Calculated properties

With rev-vdW-DF2//r2SCAN+rVV10, we obtain for the reaction [C6H17N2Si]* + HfCpCl3 → Cl* + [C6H17N2Si]Hf(C5H5)Cl2* (HfCpCl3 = trichloro(cyclopentadienyl)hafnium) at a full inhibitor layer of bis(dimethylamino)dimethylsilane (bound by SiMe2(NMe2)2 → SiC6H17N2* + ½ H2; 1.9 per nm²) on clean (0001) facet of Ru (slab cell with a surface area of 1.57 nm²) (remark: not checked against measurements) a reaction energy from the separated reactants to the adsorbed products of -0.29 eV.
Calculations on CCHCHCHCC* → CCCHCHCC* + H* on Mo(321) with RPBE//rev-vdW-DF2 (remark: not checked against measurements) yield a ΔE_rxn (species adsorbed separately) of -0.32 eV.